DFT results

Compound; Symmetry; Theory; Result
Mn-Ru-Ir compound Mn₂RuIr₉; P4/mmm; r²SCAN; "stiffness coefficient c11 516 GPa; stiffness coefficient c12 218 GPa; stiffness coefficient c13 209 GPa; stiffness coefficient c33 495 GPa; stiffness coefficient c44 230 GPa; stiffness coefficient c66 254 GPa"
Y-Mg-Co compound Y₂MgCo₂; Immm; r²SCAN; "stiffness coefficient c44 22.0 GPa; stiffness coefficient c55 35.6 GPa; stiffness coefficient c66 33.4 GPa"
LaPd₃Rh₄O₁₂ (lanthanum palladium rhodium oxide); Im3̄; r²SCAN; "stiffness coefficient c11 364 GPa; stiffness coefficient c12 175 GPa; stiffness coefficient c44 85.7 GPa"
NaCdSb (sodium cadmium antimonide); Pnma; r2SCAN+rVV10; "stiffness coefficient c11 58.4 GPa; stiffness coefficient c12 15.4 GPa; stiffness coefficient c13 23.0 GPa; stiffness coefficient c22 72.6 GPa; stiffness coefficient c23 32.7 GPa; stiffness coefficient c33 74.2 GPa"
MnTi₄Se₈ (manganese titanium selenide); C2/m; r²SCAN; stiffness coefficient c46 -4.2 GPa
Zr4Zn2O; C2/m; r²SCAN; "stiffness coefficient c44 81.6 GPa; stiffness coefficient c55 72.1 GPa; stiffness coefficient c66 96.5 GPa; stiffness coefficient c15 -1.3 GPa; stiffness coefficient c25 3.5 GPa; stiffness coefficient c35 1.4 GPa"
Na₅Fe₃F₁₄ (sodium iron fluoride); P2₁/c; r2SCAN+U; "stiffness coefficient c44 24.9 GPa; stiffness coefficient c55 29.8 GPa; stiffness coefficient c66 21.2 GPa; stiffness coefficient c15 -2.8 GPa; stiffness coefficient c25 -2.9 GPa; stiffness coefficient c35 -4.1 GPa"
BaSe₂ (barium selenide); C2/c; r2SCAN+rVV10; "stiffness coefficient c44 21.0 GPa; stiffness coefficient c55 7.7 GPa; stiffness coefficient c66 11.8 GPa; stiffness coefficient c15 2.4 GPa; stiffness coefficient c25 2.8 GPa; stiffness coefficient c35 1.1 GPa"
PdSi₃P₂; P1; r²SCAN; "stiffness coefficient c11 175 GPa; stiffness coefficient c12 70.6 GPa; stiffness coefficient c13 90.1 GPa; stiffness coefficient c22 237 GPa; stiffness coefficient c23 56.2 GPa; stiffness coefficient c33 205 GPa"
Sr-Ca-Pt compound Sr₃CaPt₂; C2/m; r²SCAN; "stiffness coefficient c44 11.5 GPa; stiffness coefficient c55 12.7 GPa; stiffness coefficient c66 22.0 GPa; stiffness coefficient c15 1.0 GPa; stiffness coefficient c25 -0.3 GPa; stiffness coefficient c35 8.1 GPa"
Tl₂ScSbTe₄; P2/m; r2SCAN+rVV10; "stiffness coefficient c44 30.5 GPa; stiffness coefficient c55 30.4 GPa; stiffness coefficient c66 26.5 GPa; stiffness coefficient c15 -15.2 GPa; stiffness coefficient c25 15.1 GPa; stiffness coefficient c35 0.5 GPa"
C₁₄H₉ClN₂O₂; P2₁; r2SCAN+rVV10; "stiffness coefficient c11 14.3 GPa; stiffness coefficient c12 8.0 GPa; stiffness coefficient c13 9.1 GPa; stiffness coefficient c22 17.9 GPa; stiffness coefficient c23 13.1 GPa; stiffness coefficient c33 15.0 GPa"
Ag2InAlTe4; I-4; r2SCAN+rVV10; stiffness coefficient c16 -0.3 GPa
ScO₂ (scandium oxide); C2/m; r²SCAN; stiffness coefficient c46 14.7 GPa
Zr₃PdN (zirconium palladium nitride); Cmcm; r²SCAN; "stiffness coefficient c44 61.6 GPa; stiffness coefficient c55 93.5 GPa; stiffness coefficient c66 69.0 GPa"
Y3Cu4Ga2; C2/m; r²SCAN; "stiffness coefficient c11 141 GPa; stiffness coefficient c12 66.5 GPa; stiffness coefficient c13 57.8 GPa; stiffness coefficient c22 159 GPa; stiffness coefficient c23 64.7 GPa; stiffness coefficient c33 125 GPa"
V-Mn-Al compound V₂MnAl; Immm; r²SCAN; "stiffness coefficient c44 80.5 GPa; stiffness coefficient c55 112 GPa; stiffness coefficient c66 91.9 GPa"
ScAg8Al4; I4/mmm; r²SCAN; "stiffness coefficient c11 190 GPa; stiffness coefficient c12 66.5 GPa; stiffness coefficient c13 61.4 GPa; stiffness coefficient c33 163 GPa; stiffness coefficient c44 26.4 GPa; stiffness coefficient c66 32.6 GPa"
Pd₃S₂ (palladium sulfide); R32; r²SCAN; "stiffness coefficient c11 164 GPa; stiffness coefficient c12 106 GPa; stiffness coefficient c13 73.9 GPa; stiffness coefficient c33 183 GPa; stiffness coefficient c44 32.3 GPa; stiffness coefficient c14 6.8 GPa"
Ba₅SrO₆ (barium strontium oxide); C2/m; r²SCAN; "stiffness coefficient c11 130 GPa; stiffness coefficient c12 50.9 GPa; stiffness coefficient c13 52.9 GPa; stiffness coefficient c22 129 GPa; stiffness coefficient c23 52.7 GPa; stiffness coefficient c33 127 GPa"
La-Mg compound La₃Mg₂; I4/mmm; r²SCAN; "stiffness coefficient c11 47.4 GPa; stiffness coefficient c12 21.4 GPa; stiffness coefficient c13 24.6 GPa; stiffness coefficient c33 38.7 GPa; stiffness coefficient c44 33.6 GPa; stiffness coefficient c66 32.0 GPa"
Cu-Ag-Ga compound CuAg₄Ga₂; Cmmm; r²SCAN; "stiffness coefficient c11 143 GPa; stiffness coefficient c12 90.0 GPa; stiffness coefficient c13 52.9 GPa; stiffness coefficient c22 125 GPa; stiffness coefficient c23 89.5 GPa; stiffness coefficient c33 133 GPa"
CuCoP₂O₇; P1; r2SCAN+U; "stiffness coefficient c44 68.5 GPa; stiffness coefficient c55 51.9 GPa; stiffness coefficient c66 71.6 GPa; stiffness coefficient c14 -6.3 GPa; stiffness coefficient c15 30.7 GPa; stiffness coefficient c16 25.8 GPa"
Y-Al compound Y₃Al₄; Immm; r²SCAN; "stiffness coefficient c11 76.4 GPa; stiffness coefficient c12 51.4 GPa; stiffness coefficient c13 44.1 GPa; stiffness coefficient c22 158 GPa; stiffness coefficient c23 33.4 GPa; stiffness coefficient c33 157 GPa"